We ran GGA-PBE on Cr3Mo3Sn2 (space group R32) (remark: doubtful: it includes the strain energy of another functional's geometry) and found that its heat of formation is 0.2 eV/atom.